First-principles data

Q: What does r²SCAN+rVV10 give for a C atom (in a molecule with no bond to the surface; bonded to O and 3 C; C-O 1.42 Å, C-C 1.53 Å) of intact adsorbed Hf(OtBu)4 on β-Si3N4 (0001) with surface densities of 6.0 nm⁻² for NH2 and 6.0 nm⁻² for NH (coverage 0.67 × 10¹⁴ cm⁻²)?
A: The height above the adsorbate-free surface's top heavy atom is 7.1 Å.

Task: estimate the r²SCAN+rVV10 result for a Cl atom (in Cl3Si; bonded to Si; Cl-Si 2.11 Å) of the adsorbed product of the step Si2Cl6 → SiCl3* + SiCl3* (SiCl3 = trichlorosilyl) on bare (100) face of MgO (coverage 0.71 × 10¹⁴ cm⁻²) (remark: the product may have lower forms).
Answer: height above the adsorbate-free surface's top heavy atom 4.8 Å